{"compound": "triclinic Ba2InSn8", "space_group": "No. 2", "method": "r2SCAN meta-GGA", "tin 5s occupation number per atom": 1.6, "barycentre of the filled part of the Sn 5s band referenced to the Fermi energy [eV]": -7.01, "tin 5p occupation number per atom": 2.7, "barycentre of the filled part of the Sn 5p band referenced to the Fermi energy [eV]": -2.55}
{"compound": "trigonal LaAu2ZnGa2", "space_group": "No. 164", "method": "r2SCAN meta-GGA", "lanthanum 5d occupation number per atom": 2.2, "barycentre of the filled part of the La 5d band referenced to the Fermi energy [eV]": -2.29, "lanthanum 4f occupation number per atom": 0.1, "barycentre of the filled part of the La 4f band referenced to the Fermi energy [eV]": -1.75, "gold 5d occupation number per atom": 9.6, "barycentre of the filled part of the Au 5d band referenced to the Fermi energy [eV]": -5.22}
{"compound": "orthorhombic TiPd3In2", "space_group": "No. 65", "method": "r2SCAN meta-GGA", "indium 5p occupation number per atom": 2.2, "barycentre of the filled part of the In 5p band referenced to the Fermi energy [eV]": -3.55}
{"compound": "triclinic C21H16O2S", "space_group": "No. 1", "method": "r²SCAN+rVV10", "sulfur 3p occupation number per atom": 4.0, "DOS-weighted average of E − E_VBM over occupied S 3p states [eV]": -2.02}
{"compound": "orthorhombic TmAlGe", "space_group": "No. 63", "method": "r2SCAN meta-GGA", "thulium 5d occupation number per atom": 2.2, "barycentre of the filled part of the Tm 5d band referenced to the Fermi energy [eV]": -2.59, "aluminum 3p occupation number per atom": 2.0, "barycentre of the filled part of the Al 3p band referenced to the Fermi energy [eV]": -4.14, "germanium 4s occupation number per atom": 1.3, "barycentre of the filled part of the Ge 4s band referenced to the Fermi energy [eV]": -8.90}
{"compound": "rhombohedral C6H12PN3S", "space_group": "No. 160", "method": "r²SCAN+rVV10", "nitrogen 2p occupation number per atom": 3.3, "DOS-weighted average of E − E_VBM over occupied N 2p states [eV]": -4.32, "sulfur 3p occupation number per atom": 4.7, "DOS-weighted average of E − E_VBM over occupied S 3p states [eV]": -1.81}
{"compound": "hexagonal K6HgS4", "space_group": "No. 186", "method": "r²SCAN+rVV10", "potassium 3p occupation number per atom": 6.0, "DOS-weighted average of E − E_VBM over occupied K 3p states [eV]": -13.27, "mercury 5d occupation number per atom": 10, "DOS-weighted average of E − E_VBM over occupied Hg 5d states [eV]": -5.71, "sulfur 3p occupation number per atom": 5.3, "DOS-weighted average of E − E_VBM over occupied S 3p states [eV]": -0.79}
{"compound": "tetragonal KPdPSe4", "space_group": "No. 140", "method": "r²SCAN+rVV10", "potassium 3p occupation number per atom": 6.0, "DOS-weighted average of E − E_VBM over occupied K 3p states [eV]": -13.33, "palladium 4d occupation number per atom": 9.0, "DOS-weighted average of E − E_VBM over occupied Pd 4d states [eV]": -2.14, "phosphorus 3p occupation number per atom": 2.9, "selenium 4p occupation number per atom": 4.5}
{"compound": "trigonal Hf3VIn2C2", "space_group": "No. 156", "method": "r2SCAN meta-GGA", "hafnium 5d occupation number per atom": 2.9, "barycentre of the filled part of the Hf 5d band referenced to the Fermi energy [eV]": -2.91, "vanadium 3d occupation number per atom": 3.8, "barycentre of the filled part of the V 3d band referenced to the Fermi energy [eV]": -1.99, "indium 5s occupation number per atom": 1.2, "barycentre of the filled part of the In 5s band referenced to the Fermi energy [eV]": -5.51}
{"compound": "monoclinic BaAg2SiSe2S2", "space_group": "No. 5", "method": "r²SCAN+rVV10", "silver 4d occupation number per atom": 9.8, "DOS-weighted average of E − E_VBM over occupied Ag 4d states [eV]": -4.27, "barium 5p occupation number per atom": 6.0, "DOS-weighted average of E − E_VBM over occupied Ba 5p states [eV]": -13.56, "silicon 3p occupation number per atom": 2.2, "selenium 4p occupation number per atom": 4.9}
{"compound": "monoclinic Cr5SnS8", "space_group": "No. 8", "method": "r2SCAN meta-GGA", "chromium 3d occupation number per atom": 4.7, "barycentre of the filled part of the Cr 3d band referenced to the Fermi energy [eV]": -3.16, "tin 5s occupation number per atom": 1.9, "barycentre of the filled part of the Sn 5s band referenced to the Fermi energy [eV]": -6.72, "tin 5p occupation number per atom": 1.6, "sulfur 3p occupation number per atom": 4.7}
{"compound": "cubic CrCoIrAl", "space_group": "No. 216", "method": "r2SCAN meta-GGA", "aluminum 3p occupation number per atom": 2.4, "barycentre of the filled part of the Al 3p band referenced to the Fermi energy [eV]": -4.01}